{"formula": "Co4Al3Si", "sg": "R3", "xc": "PET-OMat-S (machine-learned potential)", "energy of mixing from CoSi and CoAl in the P213 structure [meV/atom]": -23.05}